DFT results

r2SCAN+U+rVV10 run on MgCoO2 (P4/mmm, tetragonal) finished: density = 5.09 g/cm³, energy above competing phases = -1 meV/atom
DFT (r2SCAN) run on NaCuO (I4/mmm) finished: density = 3.81 g/cm³, energy above competing phases = -50 meV/atom, cohesive energy = 3.71 eV/atom
DFT (r2SCAN) run on Ni7Cu2 (P-31m) finished: density = 9.28 g/cm³, energy above competing phases = 39 meV/atom, cohesive energy = 4.45 eV/atom, states at Fermi level = 1.10 per eV per atom
r2SCAN+rVV10 run on silica (Cm, monoclinic) finished: density = 1.82 g/cm³, energy above competing phases = 45 meV/atom, cohesive energy = 6.52 eV/atom; vs measured: SiO2 (amorphous, fused quartz): density 2200 kg/m³, or 2.2 g/cm³ (298 K); SiO2 (phase not stated): cohesive energy 433 kcal/mol
r2SCAN+rVV10 run on Cu2MgGeSe4 (I-4) finished: density = 5.02 g/cm³, energy above competing phases = 31 meV/atom, cohesive energy = 3.68 eV/atom
r2SCAN+rVV10 run on copper cadmium germanium sulfide (Pc, monoclinic) finished: density = 4.67 g/cm³, energy above competing phases = 9 meV/atom, cohesive energy = 3.75 eV/atom; vs measured: Cu2CdGeS4 (orthorhombic, Pmn21): density 4.6 g/cm³ (from X-ray cell)
DFT (r2SCAN) run on FeRhSb4 (P-1) finished: density = 8.24 g/cm³, energy above competing phases = 90 meV/atom, cohesive energy = 3.59 eV/atom, states at Fermi level = 0.45 per eV per atom
DFT (r2SCAN) run on Zn6Ti36BN24 (Cm), no spin finished: density = 5.41 g/cm³, cohesive energy = 5.94 eV/atom, states at Fermi level = 0.38 per eV per atom
DFT (r2SCAN) run on RbBiTe2 (R-3m, rhombohedral) finished: density = 5.82 g/cm³, energy above competing phases = -30 meV/atom, cohesive energy = 2.62 eV/atom
DFT (r2SCAN) run on Tl2ZrTe3 (P21/m) finished: density = 7.13 g/cm³, energy above competing phases = -10 meV/atom, cohesive energy = 3.51 eV/atom
r2SCAN+rVV10 run on K5P3O10 (C2/c) finished: density = 2.49 g/cm³, energy above competing phases = 15 meV/atom, cohesive energy = 4.90 eV/atom; vs measured: K5P3O10 (phase not stated): density 2.54 g/cm³ (298 K)
DFT (r2SCAN) run on LaPd6Si4 (P-6m2) finished: density = 8.52 g/cm³, energy above competing phases = 19 meV/atom, cohesive energy = 5.08 eV/atom, states at Fermi level = 0.40 per eV per atom
DFT (r2SCAN) run on La2HfSe5 (Pnma) finished: density = 7.06 g/cm³, energy above competing phases = -4 meV/atom, cohesive energy = 5.41 eV/atom
DFT (r2SCAN) run on Pt2Ga3 (P-3m1) finished: density = 12.17 g/cm³, energy above competing phases = 20 meV/atom, cohesive energy = 4.62 eV/atom, states at Fermi level = 0.25 per eV per atom
DFT (r2SCAN) run on La7Os4C9 (C2/m, monoclinic) finished: density = 8.35 g/cm³, energy above competing phases = -47 meV/atom, cohesive energy = 6.83 eV/atom, states at Fermi level = 0.32 per eV per atom
DFT (r2SCAN) run on Ag6SiO4(SO4) (I4_1/amd, tetragonal) finished: density = 6.39 g/cm³, energy above competing phases = -13 meV/atom, cohesive energy = 4.05 eV/atom